Simulation summary

B2AsP (space group P3m1), (11-20) surface; r²SCAN; surface energy per unit area: 1.45 J/m^2